Calculated properties

Within GGA-PBE, Ta6C2N [P312] is found to have a B0 of 275 GPa. Within GGA-PBE, PtAuSn8 [C222] is found to have a B0 of 52 GPa. Within SevenNet-l3i5 (machine-learned potential), Al2B2As3Sb [Cm] is found to have a B0 of 61 GPa. PtCo2NiAl4 [P4/mmm] was studied in SevenNet-l3i5 (machine-learned potential), where its B0 equals 180 GPa. Within GFN1-xTB (tight binding), Al6As5P [P31m] is found to have a B0 of 68 GPa. Within MACE-MPA-0 (machine-learned potential), Ti3InO6 [R3] is found to have a B0 of 163 GPa. YNbO4 [P2/c] was studied in GGA-PBEsol, where its B0 equals 161 GPa. MoGeSi [Pmn21] was studied in MACE-MPA-0 (machine-learned potential), where its B0 equals 190 GPa. Hg4ZnSe5 [R3m] was studied in PET-OMat-S (machine-learned potential), where its B0 equals 43 GPa. SeS3 [Im-3m] was studied in rev-vdW-DF2, where its B0 equals 82 GPa. GaBP2 [R3m] was studied in MACE-MPA-0 (machine-learned potential), where its B0 equals 95 GPa. ZrTa3C4 [Pm-3m] was studied in PET-OMAD-S (machine-learned potential), where its B0 equals 283 GPa.